Computed values

Q: What does r2SCAN+rVV10 give for CoNi7 (space group Fm-3m, cubic)?
A: The magnetic moment is 0.89 μB/atom.

Task: estimate the rVV10 result for InSnCrCl6 (space group P3, trigonal) (+4.5% [1-100]/[11-20] shear strain).
Answer: magnetic moment 0.33 μB/atom

Task: estimate the GGA-PBEsol result for FeCuSi (space group Cmcm, orthorhombic).
Answer: magnetic moment 0.00 μB/atom

Q: What does GAM give for Li3CrH6 (space group C2/m, monoclinic)?
A: The magnetic moment is 0.30 μB/atom.

Q: What does LDA give for CaMg2MnSe4 (space group Fmmm, orthorhombic)?
A: The magnetic moment is 0.00 μB/atom.

Task: estimate the r²SCAN result for La2Co2ZnCd (space group P-3m1, trigonal) (using the La2Pd2ZnCd cell parameters).
Answer: magnetic moment 0.33 μB/atom

Task: estimate the BEEF-vdW result for Sc2ZrTiCo4 (space group P4/mmm, tetragonal).
Answer: magnetic moment 0.27 μB/atom

Task: estimate the GGA-PBEsol result for Ca2MnBiO6 (space group C2/m, monoclinic) (-2.4% strain applied along the [010] axis).
Answer: magnetic moment 0.27 μB/atom

Q: What does GGA-PBEsol give for VSi4C5 (space group R3m, rhombohedral)?
A: The magnetic moment is 0.09 μB/atom.

Task: estimate the r2SCAN+rVV10 result for Ta2MnPd9 (space group I4/mmm, tetragonal) (+2.4% strain applied along the [100] axis) (remark: not the ground state).
Answer: magnetic moment 0.42 μB/atom

Task: estimate the GGA-PBEsol result for Pd2Pt2Ni7 (space group C2/m, monoclinic).
Answer: magnetic moment 0.55 μB/atom

Task: estimate the HSE result for Ba2Fe2O5 (space group P4/mmm) (spins parallel).
Answer: magnetic moment 1.10 μB/atom